First-principles data

With PBEsol, we obtain for randomly placed Cu atoms on Mo sites in Mo (space group Im-3m) (12.0 per 100 lattice sites) a density of states at the Fermi level of 0.67 states/(eV atom).

Calculations on an O atom (bonded to 1 In, 1 Ga and 1 Zn; 2.83 Å from the defect) (the lower in coupling of 2 such) at an O vacancy holding two H (charge 0; as two H on metals; the missing O was bonded to 3 In and 1 Ga; nearest metals Ga at 1.9 Å, In at 2.3 Å, In at 2.4 Å, In at 2.8 Å and Zn at 3.3 Å) in low-density non-crystalline InGaZnO$_{4}$ (mass density 5.53 g/cm³) with LAK on r²SCAN geometries (remark: such values missed their lab check; a learned potential made the glass; includes a lasting rearrangement of the glass; the sign means little, as η is near 1) yield a quadrupole coupling C_Q of ¹⁷O of -4.55 MHz.

With HSE06, we obtain for Mg on Zr's site next to a vacancy of O in monoclinic ZrO2 (space group P21/c) (charge -1, spin 1/2, on the O site with 3 Zr at a mean 2.09 Å, about C1 symmetry, nucleus: O with 3 Zr at 2.09 to 2.24 Å and 1 Mg at 2.36 Å, 4.46 Å from the atom with the most spin) an isotropic ¹⁷O hyperfine coupling a of -8.82 MHz, an axial ¹⁷O hyperfine coupling b (A∥ = a + 2b) of -3.87 MHz, a quadrupole coupling eQVzz/h of ¹⁷O of 1.34 MHz, a field-gradient asymmetry η of 0.40, a net spin on the atom (in its Voronoi cell) of 0.047 electrons and a net s spin on the atom (in its PAW sphere) of 0.001 electrons.

Calculations on the cleavage of adsorbed SiHCl$_{3}$ to adsorbed SiCl$_{3}$ plus adsorbed H on Ru/Si-terminated CsCl-type RuSi(110) precovered to 2.1 tmm per nm² (0.97 nm² cell, tmm: trimethylenemethane) with harmonic transition-state theory on rev-vdW-DF2 (remark: this method missed its lab check on clean surfaces' barriers; it may split as it lands; a lower path may have been missed; may be too fast, as any rise to the separated fragments isn't counted) yield a log10 of the forward rate constant in s⁻¹ (200 °C) of 11.0, a log10 of the forward rate constant in s⁻¹ (300 °C) of 11.1 and a log10 of the forward rate constant in s⁻¹ (400 °C) of 11.3.

Calculations on a Ga atom (bonded to 4 O; 2.94 Å from the defect) at interstitial H (charge -1; as H on metal; nearest metals Ga at 1.6 Å, Ga at 2.0 Å, Ga at 2.7 Å, Ga at 2.9 Å and Ga at 2.9 Å) in amorphous Ga2O3 with r2SCAN (remark: such values missed their lab check; a learned potential made the glass; usually not the lowest form at this charge) yield a quadrupole coupling C_Q of ⁷¹Ga of -11.3 MHz and a field-gradient asymmetry η of 0.32.

With binary-encounter-Bethe (BEB) theory on G0W0 levels//ωB97X-D3(BJ), we obtain for gaseous MoCl3(NCMe) (name: (acetonitrile)trichloromolybdenum) (remark: not checked against measurements) a total electron-impact ionization cross section at 10 eV of 0.405 Å², a total electron-impact ionization cross section at 12 eV of 1.40 Å², a total electron-impact ionization cross section at 15 eV of 4.74 Å², a total electron-impact ionization cross section at 20 eV of 10.0 Å², a total electron-impact ionization cross section at 30 eV of 17.1 Å² and a total electron-impact ionization cross section at 50 eV of 22.4 Å².

Calculations on interstitial O in amorphous Ga-Zn-O with an Ga/Zn atomic ratio of 1/5 (avg. over sites) with HISS + transition-state theory with r²SCAN prefactors (remark: a learned potential made the glass; not checked against measurements; it may sooner change its charge at some sites; a lower hop is often missed) yield a log10 of the lowest-barrier hop's rate per second (charge -2, the spare oxide ion moves on, at 100 °C) of 1.3, a log10 of the lowest-barrier hop's rate per second (charge -2, the spare oxide ion moves on, at 250 °C) of 4.8 and a log10 of the lowest-barrier hop's rate per second (charge -2, the spare oxide ion moves on, at 400 °C) of 6.7.

Calculations on a Sc$_{Si}$ center in 4H-silicon carbide (space group P6$_{3}$mc, #186) (4H structure, charge state -1, at the silicon site coordinated by 4 carbon atoms at 1.88 to 1.89 Å) with r2SCAN yield a Bader charge of C (mean over 4 atoms 2.1 Å from the defect's centre) of -2.65 e, a Bader charge of C (one atom 3.0 Å from the defect's centre) of -2.72 e, a Bader charge of Si (mean over 9 atoms 3.1 Å from the defect's centre) of 2.75 e and a Bader charge of Si (one atom 3.2 Å from the defect's centre) of 2.73 e.

Calculations on the gas-phase dissociative electron attachment e⁻ + HfCl3(NCO) → HfCl3 + NCO⁻ with CCSD(T)//ωB97X-D3(BJ) (remark: not checked against measurements) yield a thermochemical threshold energy at 0 K of 1.87 eV.

Calculations on the Se$_{Si}$-S$_{Si}$ associate in diamond cubic silicon (space group Fd$\bar{3}$m, #227) (charge +1, spin 1/2, about C3v symmetry, nucleus: Si with 3 Si at 2.33 to 2.35 Å and 1 Se at 2.41 Å, 4.77 Å from the atom with the most spin, mean of 3 alike) with HSE06 (remark: probably depends on the cell's size; sensitive to the k-mesh; the isotropic part lacks core polarization) yield a principal ²⁹Si hyperfine value (smallest in size) of -7.16 MHz, a principal ²⁹Si hyperfine value (middle in size) of -7.17 MHz and a principal ²⁹Si hyperfine value (largest in size) of -20.7 MHz.

With ωB97M-V//ωB97X-D3(BJ), we obtain for the gas-phase protolysis Hf(N(CH3)2)4 + CH3OH → Hf(N(CH3)2)3(CH3O) + HN(CH3)2 a Eckart tunneling factor at the highest transition state (100 °C) of 1, a Eckart tunneling factor at the highest transition state (200 °C) of 1, a Eckart tunneling factor at the highest transition state (300 °C) of 1 and a Eckart tunneling factor at the highest transition state (400 °C) of 1.

Calculations on F on As's site in free-standing monolayer arsenene (buckled honeycomb) with r²SCAN+rVV10 (remark: the same atoms are lower as another defect; such values missed their lab check) yield a transition level above valence band (0/-1) of 1.59 eV, a transition level below conduction band (0/-1) of 0.33 eV and a transition level relative to the vacuum level (0/-1) of -4.08 eV.